With r2SCAN+rVV10, we obtain for Si2H6 adsorbed on bare bixbyite Y2O3(111) (coverage 0.52 per nm², intact) (remark: not checked against measurements; at best metastable, as a reacted form is lower in r2SCAN+rVV10) an adsorption energy (negative if bound) of -1.43 eV. Calculations on Ti(CH3)2Cp2 adsorbed on Si-terminated C54-TiSi2(111) precovered with 3.9 N(CH3)2 per nm² (1.82 nm² cell) with rev-vdW-DF2 (remark: this method missed its lab check on clean surfaces; the search may have missed a lower arrangement of the layer) yield an adsorption energy (negative if bound) of -0.55 eV and a change in adsorption energy from the clean surface (positive if weaker) of 0.12 eV. With r2SCAN+rVV10, we obtain for acetylacetone (enol) adsorbed on bare WC(0001), ending in W (intact molecule, surface coverage 1.14 nm^-2) (remark: this method missed its lab check) an adsorption energy (negative if bound) of -2.91 eV. Calculations on GaMe3 adsorbed on diamond(111), with one H on each top C atom (intact molecule, surface coverage 1.14 nm^-2) with HSE06-D3//r2SCAN+rVV10 (remark: not checked against measurements) yield an adsorption energy (negative if bound) of -0.49 eV. Calculations on O3 adsorbed on fluorinated α-Al2O3(0001), with 5.1 terminal F and 5.1 bridging F per nm² (coverage 0.73 per nm², intact) with r2SCAN+rVV10 (remark: not checked against measurements) yield an adsorption energy (negative if bound) of -0.71 eV. With HSE06-D3//r2SCAN+rVV10, we obtain for Ti(OiPr)4 adsorbed on a free monolayer of WS2 (intact molecule, surface coverage 0.72 nm^-2) (remark: not checked against measurements) an adsorption energy (negative if bound) of -1.48 eV. Calculations on GeH<sub>4</sub> on Si(111) terminated by one Cl atom per surface Si atom (intact molecule, surface coverage 0.87 nm^-2) with r2SCAN+rVV10 (remark: not checked against measurements) yield an adsorption energy (negative if bound) of -0.14 eV. With HSE06-D3//r2SCAN+rVV10, we obtain for HNMe2 adsorbed on Ge(110), with one H on each top Ge atom (intact molecule, surface coverage 0.74 nm^-2) (remark: not checked against measurements) an adsorption energy (negative if bound) of -0.34 eV.